(1 1 0)-oriented WMoN surface [I4$_{1}$md, no. 109], 6.0 Å film | DFT-PBEsol | mean density of states in a window of roughly ±0.2 eV centred on E$_{F}$: 0.808 states/eV per atom
hcp rhenium [P6$_{3}$/mmc, no. 194] | WC | mean density of states in a window of roughly ±0.2 eV centred on E$_{F}$: 0.809 states/eV per atom